First-principles data

potassium fluoride (100) grown on cubic copper(I) iodide (100) by r²SCAN+rVV10 => work of separation W_sep 0.259 J m⁻², closest atomic contact across the interface 1.96 Å, interface dipole barrier -1.34 eV
PtCoO2 (0001) grown on lithium (111), lattice match 2 by r²SCAN+rVV10 => work of separation W_sep 5.29 J m⁻², closest atomic contact across the interface 1.93 Å, contact potential difference Φ(PtCoO2) − Φ(Li) 4.97 eV
In4Sn3O12 (001) grown on lanthanum bromide (10-10) by r²SCAN+rVV10 => work of separation W_sep 0.804 J m⁻², closest atomic contact across the interface 2.35 Å, interface dipole barrier -0.732 eV
zirconium disilicide (010) grown on cubic germanium telluride (100) by r²SCAN+rVV10 (remark: this method failed a lab check: work of separation) => work of separation W_sep 1.84 J m⁻²
lithium chloride (100) grown on ferroelectric orthorhombic hafnium oxide (100) by r²SCAN+rVV10 => work of separation W_sep 1.11 J m⁻², closest atomic contact across the interface 1.87 Å, interface dipole barrier -0.961 eV
chromium (110)/Ti-terminated Ti2AlN (0001) by r²SCAN+rVV10 => work of separation W_sep 4.69 J m⁻², work of adhesion (lesser of the work of separation and twice the metal surface energy) 4.69 J m⁻², angle of contact 60.2 degrees, separation between the metal and substrate slabs 2.37 Å
2L-InOCl by r²SCAN+rVV10 => ideal work of separation 0.205 J m⁻², shear stiffness 17.9 GPa/nm, van der Waals gap (nucleus to nucleus) 2.49 Å
barium telluride (100) grown on rubidium telluride (111) by r²SCAN+rVV10 => work of separation W_sep 0.311 J m⁻², closest atomic contact across the interface 3.44 Å, interface dipole barrier 1.28 eV
barium molybdate (001) grown on cesium lead chloride (100) by r²SCAN+rVV10 => work of separation W_sep 0.482 J m⁻², closest atomic contact across the interface 3.12 Å, interface dipole barrier 0.697 eV
Fm-3m NaCl(110) on P-43m Cu3NbSe4(110), fit 2 by r²SCAN+rVV10 => work of separation W_sep 0.603 J m⁻², closest atomic contact across the interface 2.21 Å, interface dipole barrier -0.479 eV
cubic cadmium sulfide (110) grown on RbDyO2 (0001) by r²SCAN+rVV10 => work of separation W_sep 0.268 J m⁻², closest atomic contact across the interface 3.50 Å, interface dipole barrier 2.73 eV
Fm-3m BaF2(111) on R-3c Fe2O3(0001) by r²SCAN+rVV10 => work of separation W_sep 0.799 J m⁻², closest atomic contact across the interface 1.99 Å, interface dipole barrier -0.292 eV
sodium pentasulfide (011) grown on Na2HgO2 (001) by r²SCAN+rVV10 => work of separation W_sep 0.244 J m⁻², closest atomic contact across the interface 2.24 Å, interface dipole barrier 0.662 eV
aluminum titanate (010) grown on tetragonal barium titanate (110) by r²SCAN+rVV10 => work of separation W_sep 1.40 J m⁻², closest atomic contact across the interface 1.84 Å
Fm-3m NaF(100) on Immm K2PtS2(013), fit 2 by r²SCAN+rVV10 => work of separation W_sep 0.398 J m⁻², closest atomic contact across the interface 2.64 Å, interface dipole barrier -0.588 eV
calcium sulfide (100) grown on Th2N2Te (102) by r²SCAN+rVV10 => work of separation W_sep 0.913 J m⁻², closest atomic contact across the interface 2.41 Å, interface dipole barrier -0.141 eV
YZn (111) grown on calcium fluoride (111) by r²SCAN+rVV10 (remark: this method failed a lab check: work of separation) => work of separation W_sep 0.617 J m⁻²
aluminum (111) grown on Pt2B (0001), lattice match 3 by r²SCAN+rVV10 => work of separation W_sep 4.54 J m⁻², closest atomic contact across the interface 2.62 Å, contact potential difference Φ(Al) − Φ(Pt2B) -1.20 eV
potassium chloride (110) grown on RbTbS2 (10-14) by r²SCAN+rVV10 => work of separation W_sep 0.328 J m⁻², closest atomic contact across the interface 2.93 Å, interface dipole barrier -0.199 eV
P42/mnm GeO2(110) on I-42d MgSiAs2(101) by r²SCAN+rVV10 => work of separation W_sep 1.20 J m⁻², closest atomic contact across the interface 2.01 Å, interface dipole barrier 1.02 eV
Mg3Nb6O11 (0001) grown on chromium(III) chloride (0001) by r²SCAN+rVV10 => work of separation W_sep 1.29 J m⁻², closest atomic contact across the interface 2.50 Å, interface dipole barrier -2.06 eV
tantalum (110)/polar orthorhombic hafnia-structured zirconia (210) by r²SCAN+rVV10 (remark: this method failed a lab check: a work of adhesion's change between two substrates) => work of separation W_sep 1.84 J m⁻², work of adhesion (lesser of the work of separation and twice the metal surface energy) 1.84 J m⁻², angle of contact 111 degrees
zirconium nitride (100) grown on hafnium tritelluride (001) by r²SCAN+rVV10 => work of separation W_sep 1.38 J m⁻², closest atomic contact across the interface 3.09 Å, contact potential difference Φ(ZrN) − Φ(HfTe3) -2.94 eV
calcium fluoride (110) grown on bismuth sulfide (100) by r²SCAN+rVV10 => work of separation W_sep 0.355 J m⁻², closest atomic contact across the interface 2.75 Å, interface dipole barrier -0.941 eV
sodium bromide (100) grown on zinc gallium telluride (001), lattice match 2 by r²SCAN+rVV10 => work of separation W_sep 0.388 J m⁻², closest atomic contact across the interface 2.74 Å, interface dipole barrier -1.55 eV
Fm-3m BaF2(110) on I-42d AgAlSe2(103), fit 3 by r²SCAN+rVV10 => work of separation W_sep 0.414 J m⁻², closest atomic contact across the interface 1.72 Å, interface dipole barrier -1.35 eV
cubic copper(I) iodide (110) grown on copper gallium sulfide (110) by r²SCAN+rVV10 => work of separation W_sep 0.309 J m⁻², closest atomic contact across the interface 2.20 Å, interface dipole barrier -0.460 eV
niobium-tin (111) grown on tetragonal zirconia (101) by r²SCAN+rVV10 (remark: this method failed a lab check: work of separation) => work of separation W_sep 1.92 J m⁻²
NaScO2 (0001) grown on RbDyO2 (0001) by r²SCAN+rVV10 => work of separation W_sep 1.42 J m⁻², closest atomic contact across the interface 2.37 Å, interface dipole barrier 0.860 eV
zinc germanium nitride (100) grown on hexagonal molybdenum ditelluride (0001) by r²SCAN+rVV10 => work of separation W_sep 0.500 J m⁻², closest atomic contact across the interface 3.15 Å, interface dipole barrier 0.374 eV
monoclinic hafnium oxide (10-1) grown on tetragonal barium titanate (110) by r²SCAN+rVV10 => work of separation W_sep 2.15 J m⁻², closest atomic contact across the interface 1.88 Å
platinum (001)/Sr-terminated strontium zirconate (010) by r²SCAN+rVV10 (remark: this method failed a lab check: a work of adhesion's change between two substrates) => work of separation W_sep 1.50 J m⁻², work of adhesion (lesser of the work of separation and twice the metal surface energy) 1.50 J m⁻², angle of contact 114 degrees